Computed values

With PBEsol ΔSCF on r2SCAN+rVV10 geometries, we obtain for a surface Ru atom (bonded to 6 Al and 4 Ru, and to O of the adsorbate; level with the adsorbate-free surface's top heavy atom) beside intact adsorbed CF3COOH on bare (110) face of RuAl (at a coverage of 1.00/nm²) (remark: its lab check passed, but had no case like this; its calibration, in a metal, may not carry over) an EB(Ru 3d5/2) (EF = 0, calibrated to one experimental line) of 278.68 eV.

With RPBE ΔSCF on r2SCAN+rVV10 geometries, we obtain for a surface Ru atom (bonded to H and 9 Ru, and to N and Si of the adsorbate; 1.1 Å below the adsorbate-free surface's top heavy atom; one of 2 alike) beside reacted trisilylamine (split into H4NSi3 (on O and Ru) and 5 × H (on Ru)) on O(2×2)/Ru(0001) surface with hcp-site O at 1/4 ML coverage (at a coverage of 0.99/nm²) (remark: its lab check passed, but had no case like this; other products may be lower) an EB(Ru 3d5/2) (EF = 0, calibrated to one experimental line) of 279.92 eV and a ΔEB(Ru 3d5/2) relative to the substrate line of -0.08 eV.